First-principles data

* H-terminated Si(001)-(2×1) with rebonded SB steps, reaction SiCl2(g) + H* → SiHCl2* (insertion in a surface bond) at a surface Si atom that is rebonded to a step, 4.73 nm² surface cell: transition-state theory on ωB97M-V//r²SCAN+rVV10 with a CCSD(T) cluster correction (remark: not checked against measurements) log10 of the rate constant of crossing the barrier in s⁻¹ (from the adsorbed state, 800 °C) 8.4, log10 of the rate constant of crossing the barrier in s⁻¹ (from the adsorbed state, 1000 °C) 9.0
* hydroxylated α-cristobalite SiO2(101) with 4.9 single silanols per nm², reaction O-H* + Ru(EtCp)(dmpd) → O-Ru(dmpd)* + EtCpH (first ligand exchange; dmpd = 2,4-dimethylpentadienyl), 1.63 nm² surface cell: transition-state theory on ωB97M-V//r²SCAN+rVV10 (remark: r2SCAN+rVV10 missed its lab check on barriers; the products lie above the transition state) log10 of the rate constant of crossing the barrier in s⁻¹ (from the adsorbed state, 100 °C) -13.6, log10 of the rate constant of crossing the barrier in s⁻¹ (from the adsorbed state, 200 °C) -8.1, log10 of the rate constant of crossing the barrier in s⁻¹ (from the adsorbed state, 300 °C) -4.5, log10 of the rate constant of crossing the barrier in s⁻¹ (from the adsorbed state, 400 °C) -1.9
* H-terminated Si(001)-(2×1) with rebonded SB steps, reaction H* + H* → H2(g) (recombinative desorption) at two neighbouring rebonded atoms at a step's foot (Si-H and Ge-H), 4.73 nm² surface cell: transition-state theory on RPBE//r²SCAN+rVV10 (remark: r2SCAN+rVV10 missed its lab check on barriers) log10 of the rate constant of crossing the barrier in s⁻¹ (400 °C) 1.5, log10 of the rate constant of crossing the barrier in s⁻¹ (600 °C) 4.4, log10 of the rate constant of crossing the barrier in s⁻¹ (800 °C) 6.3, log10 of the rate constant of crossing the barrier in s⁻¹ (1000 °C) 7.6